Computed values

Q: What does PBEsol+D3(BJ) give for MgHg$_{3}$S$_{2}$Te$_{2}$ in R3m, rhombohedral (+2% biaxial strain in the (0001) plane)?
A: The volume is 29.1 Å³ per atom.

Q: What does HSE06 give for CsRbLi$_{2}$Hg$_{2}$Se$_{4}$ in Cmm2, orthorhombic (remark: doubtful: it includes the strain energy of another functional's geometry)?
A: The formation energy is -0.98 eV per atom.

Task: estimate the vdW-DF-cx result for TaCuAl in P-62m (remark: doubtful: it includes the strain energy of another functional's geometry).
Answer: formation energy -0.09 eV per atom

Task: estimate the r²SCAN+SOC result for Ta$_{8}$Ga intermetallic in I4/mmm, tetragonal.
Answer: volume 17.7 Å³ per atom

Q: What does LDA give for half-Heusler YNiBi in F$\bar{4}$3m, cubic (at 2 GPa) (remark: doubtful: the gap is so narrow that the bands may be inverted)?
A: The electron effective mass is 0.68 electron masses.

Task: estimate the r²SCAN+D3(BJ) result for NbReS$_{3}$Se in P3m1, trigonal.
Answer: bulk modulus 53 GPa

Q: What does mBEEF give for KGaSi (potassium gallium silicide) in P6$_{3}$/mmc, hexagonal?
A: The hole mass (harmonic mean over directions) is 0.178 m_e.

Task: estimate the r²SCAN+SOC result for Sr$_{2}$PtAgN (strontium platinum silver nitride) in P4/mmm, tetragonal.
Answer: density of states within about 0.2 eV of the Fermi level 0.358 states/eV per atom

Task: estimate the r2SCAN result for Rb$_{2}$Na$_{2}$SeTe in P4mm, tetragonal (remark: doubtful).
Answer: hole mass (harmonic mean over directions) 1.160 m_e

Task: estimate the PBEsol result for ScIn$_{2}$N$_{3}$ (scandium indium nitride) in Immm, orthorhombic.
Answer: formation energy -0.56 eV per atom

Task: estimate the PBEsol result for CdSiP$_{2}$ chalcopyrite (+3.6% uniaxial strain along [110]) (remark: doubtful).
Answer: mean electronic relative permittivity 11.20 and long-wavelength refractive index (mean over directions) 3.346
Experimentally, unstrained CdSiP2 (I-42d) has a refractive index of 3.379 (at 632.8 nm, along c, 300 K).

Task: estimate the PET-OMAD-S (machine-learned potential) result for TlK$_{2}$InCl$_{4}$ (thallium potassium indium chloride) in P2/m, monoclinic.
Answer: shear modulus (Hill average) 8.00 GPa, Young's modulus (Hill average) 21.25 GPa, Poisson's ratio (Hill average) 0.329, longitudinal speed of sound in a polycrystal 2.948 km/s, transverse speed of sound in a polycrystal 1.488 km/s and elastic Debye temperature 158.1 K

Task: estimate the LAK result for Hf$_{4}$AuGeN$_{2}$ in P$\bar{6}$m2, hexagonal.
Answer: density of states within about 0.2 eV of the Fermi level 0.328 states/eV per atom

Task: estimate the HSE06 result for CsBi$_{2}$F$_{7}$ (cesium bismuth fluoride) in Cmmm, orthorhombic.
Answer: computed smallest direct gap 4.917 eV

Task: estimate the r2SCAN result for LuMo5 in P4/mmm (-1% uniaxial strain along [100]).
Answer: volume 16.9 Å³ per atom

Q: What does PET-OMat-S (machine-learned potential) give for MnAlSn intermetallic in Pnma, orthorhombic (+0.8% biaxial strain in the (001) plane)?
A: The volume is 15.9 Å³ per atom.